NaTlAg3Bi3Cr16O56 (space group I4) by r2SCAN → formation energy -1.61 eV per atom